First-principles data

| Compound | System | Functional | Remark | Result |
|---|---|---|---|---|
| amorphous Ga-Zn-O with Ga:Zn = 1:1 | Zn atom (bonded to 4 O; 3.83 Å from the defect) at an O vacancy (charge 0; the missing O was bonded to 2 Ga and 1 Zn; nearest metals Ga at 1.5 Å, Ga at 1.7 Å, Ga at 3.5 Å, Ga at 3.6 Å and Zn at 3.6 Å) | DFT-r2SCAN | such values missed their lab check; a learned potential made the glass; includes a lasting rearrangement of the glass | quadrupole coupling C_Q of ⁶⁷Zn 18.5 MHz; field-gradient asymmetry η 0.58 |
| amorphous In-Zn-O with In:Zn = 1:3 | Zn atom (bonded to 4 O; 1.95 Å from the defect) at an O vacancy (charge +2; the missing O was bonded to 1 In and 4 Zn; nearest metals Zn at 2.0 Å, Zn at 2.1 Å, Zn at 2.3 Å, In at 2.4 Å and Zn at 3.0 Å) | DFT-r2SCAN | such values missed their lab check; a learned potential made the glass; includes a lasting rearrangement of the glass | quadrupole coupling C_Q of ⁶⁷Zn -20.5 MHz; field-gradient asymmetry η 0.69 |
| In-Ga-Zn oxide (amorphous, 1:3:6 metal atomic ratio) | Zn atom (bonded to 4 O at 1.92 to 2.05 Å), quenched structure 8, no defects | r2SCAN with semicore states | such values missed their lab check; a learned potential made the glass | quadrupole coupling C_Q of ⁶⁷Zn 17.6 MHz |
| amorphous In-Zn-O with In:Zn = 2:1 | Zn atom (bonded to 4 O; 3.16 Å from the defect) at interstitial H (charge -1; as H on metal; nearest metals In at 1.9 Å, In at 2.0 Å, Zn at 2.9 Å, In at 3.1 Å and In at 3.1 Å) | DFT-r2SCAN | such values missed their lab check; a learned potential made the glass; usually not the lowest form at this charge | quadrupole coupling C_Q of ⁶⁷Zn 27.9 MHz; field-gradient asymmetry η 0.26 |
| amorphous In-Zn oxide (In:Zn = 1:1) | Zn atom (bonded to 4 O; 3.90 Å from the defect) at an O vacancy holding two H (charge 0; as two H on metals; the missing O was bonded to 3 In; nearest metals In at 1.9 Å, In at 2.3 Å, In at 2.4 Å, Zn at 3.2 Å and Zn at 3.3 Å) | DFT-r2SCAN | such values missed their lab check; a learned potential made the glass; includes a lasting rearrangement of the glass | quadrupole coupling C_Q of ⁶⁷Zn 35.4 MHz; field-gradient asymmetry η 0.16 |
| amorphous Ga-Zn oxide (Ga:Zn = 1:5) | Zn atom (bonded to 4 O at 1.91 to 2.16 Å) (the higher in coupling of 2 such), defect-free, quenched sample 6 | LAK on r2SCAN geometries | such values missed their lab check; a learned potential made the glass; the sign means little, as η is near 1 | quadrupole coupling C_Q of ⁶⁷Zn 30.4 MHz |
| In-Ga-Zn oxide (amorphous, 1:1:2 metal atomic ratio) | Zn atom (bonded to 4 O; 3.73 Å from the defect) at an O vacancy (charge +2; the missing O was bonded to 1 In and 2 Ga; nearest metals Ga at 1.8 Å, In at 2.4 Å, Ga at 2.7 Å, Ga at 3.2 Å and In at 3.6 Å) | LAK on r2SCAN geometries | such values missed their lab check; a learned potential made the glass | quadrupole coupling C_Q of ⁶⁷Zn 30.9 MHz |
| amorphous In-Zn-O with In:Zn = 1:2 | Zn atom (bonded to 5 O; to 4 O without the defect; 2.54 Å from the defect) at interstitial H (charge -1; as a hydroxyl; nearest metals Zn at 2.2 Å, In at 2.5 Å, Zn at 2.5 Å, Zn at 2.6 Å and Zn at 2.7 Å) | HSE06 on r2SCAN geometries | such values missed their lab check; a learned potential made the glass; it may ionize in a larger cell; metals trap two of the electrons, and in HSE06 such forms are almost never as stable as charge +1; includes a lasting rearrangement of the glass | quadrupole coupling C_Q of ⁶⁷Zn -12.6 MHz |
| amorphous In-Zn-O with In:Zn = 1:5 | Zn atom (bonded to 4 O; 3.67 Å from the defect) at an O vacancy holding one H (charge -1; as H on metal; the missing O was bonded to 2 In and 2 Zn; nearest metals Zn at 1.8 Å, Zn at 2.0 Å, In at 2.3 Å, In at 2.7 Å and Zn at 3.4 Å) | HSE06 on r2SCAN geometries | such values missed their lab check; a learned potential made the glass; it may ionize in a larger cell; metals trap two of the electrons, and in HSE06 such forms are almost never as stable as charge +1 | quadrupole coupling C_Q of ⁶⁷Zn -11.7 MHz |
| In-Ga-Zn oxide (amorphous, 5:1:6 metal atomic ratio) | Zn atom (bonded to 4 O; 2.44 Å from the defect) at interstitial H (charge +1; as a hydroxyl; nearest metals Zn at 2.4 Å, Zn at 2.4 Å, In at 2.6 Å, Ga at 2.7 Å and In at 2.9 Å) | LAK on r2SCAN geometries | such values missed their lab check; a learned potential made the glass | quadrupole coupling C_Q of ⁶⁷Zn 19.6 MHz |
| In-Ga-Zn oxide (amorphous, 10:1:1 metal atomic ratio) | Zn atom (bonded to 4 O; 3.96 Å from the defect) at interstitial H (charge -1; as H on metal; nearest metals In at 1.8 Å, Zn at 2.2 Å, In at 2.8 Å, In at 3.2 Å and In at 3.2 Å) | HSE06 on r2SCAN geometries | such values missed their lab check; a learned potential made the glass; usually not the lowest form at this charge; includes a lasting rearrangement of the glass | quadrupole coupling C_Q of ⁶⁷Zn 15.1 MHz |
| amorphous Ga-Zn-O with Ga:Zn = 5:1 | Zn atom (bonded to 5 O; 3.19 Å from the defect) at an O vacancy with one H 2.9 Å away (charge -1; as H on metal; the missing O was bonded to 3 Ga; the metals nearest to the vacant site are Ga at 1.6 Å, Ga at 1.6 Å, Ga at 2.1 Å, Ga at 3.4 Å and Ga at 3.4 Å) | HSE06 on r2SCAN geometries | such values missed their lab check; a learned potential made the glass; metals trap two of the electrons | quadrupole coupling C_Q of ⁶⁷Zn 17.5 MHz |
| a-InGaZnO4 obtained at a quenching rate of 3 K ps⁻¹ | Zn atom (bonded to 4 O; 3.27 Å from the defect) at an O vacancy holding one H (charge -1; as H on metal; the missing O was bonded to 2 In and 1 Zn; nearest metals In at 1.8 Å, In at 1.9 Å, Zn at 2.2 Å, Ga at 3.3 Å and Zn at 3.5 Å) | HSE06 on r2SCAN geometries | such values missed their lab check; a learned potential made the glass; it may ionize in a larger cell; metals trap two of the electrons, and in HSE06 such forms are almost never as stable as charge +1 | quadrupole coupling C_Q of ⁶⁷Zn 28.7 MHz |
| amorphous Ga-Zn-O with Ga:Zn = 1:2 | Zn atom (bonded to 4 O; 3.50 Å from the defect) at an O vacancy (charge +2; the missing O was bonded to 1 Ga and 2 Zn; nearest metals Zn at 2.4 Å, Ga at 2.4 Å, Zn at 3.0 Å, Zn at 3.2 Å and Zn at 3.5 Å) | LAK on r2SCAN geometries | such values missed their lab check; a learned potential made the glass; the sign means little, as η is near 1 | quadrupole coupling C_Q of ⁶⁷Zn 32.1 MHz |
| In-Ga-Zn oxide (amorphous, 5:1:3 metal atomic ratio) | Zn atom (with a share of the trapped electrons; neighbours O at 2.01, 2.03 and 2.04 Å; nearest metal Zn at 2.66 Å; 1.55 Å from the defect) at an O vacancy (charge 0; the missing O was bonded to 2 In and 2 Zn; nearest metals Zn at 1.6 Å, Zn at 1.7 Å, In at 2.0 Å, In at 2.3 Å and Ga at 3.3 Å) | DFT-r2SCAN | such values missed their lab check; a learned potential made the glass; the structure isn't a minimum in HSE06; the sign means little, as η is near 1 | quadrupole coupling C_Q of ⁶⁷Zn -10.3 MHz; field-gradient asymmetry η 0.91 |
| In-Ga-Zn oxide (amorphous, 1:2:1 metal atomic ratio) | Zn atom (bonded to 4 O at 1.93 to 2.02 Å), quenched structure 6, no defects | r2SCAN with semicore states | such values missed their lab check; a learned potential made the glass | quadrupole coupling C_Q of ⁶⁷Zn -14.5 MHz |
| In-Ga-Zn oxide (amorphous, 2:1:3 metal atomic ratio) | Zn atom (bonded to 4 O; 3.07 Å from the defect) at an O vacancy holding one H (charge +1; as H on metal; the missing O was bonded to 1 In, 1 Ga and 1 Zn; nearest metals Zn at 1.9 Å, In at 2.2 Å, In at 3.0 Å, Zn at 3.1 Å and Zn at 3.1 Å) | DFT-r2SCAN | such values missed their lab check; a learned potential made the glass; includes a lasting rearrangement of the glass; the sign means little, as η is near 1 | quadrupole coupling C_Q of ⁶⁷Zn -19.3 MHz; field-gradient asymmetry η 1 |
| amorphous Ga-Zn oxide (Ga:Zn = 2:1) | Zn atom (bonded to 4 O; 3.70 Å from the defect) at an O vacancy (charge +2; the missing O was bonded to 2 Ga and 1 Zn; nearest metals Ga at 2.0 Å, Ga at 2.4 Å, Zn at 2.9 Å, Ga at 3.0 Å and Zn at 3.7 Å) | DFT-r2SCAN | such values missed their lab check; a learned potential made the glass; includes a lasting rearrangement of the glass | quadrupole coupling C_Q of ⁶⁷Zn 23.5 MHz; field-gradient asymmetry η 0.08 |